compound, symmetry, case, method, volume per atom [Å³ per atom]
TaNbRu2, P4/mmm, -0.8% biaxial strain in the (001) plane, PBEsol, 15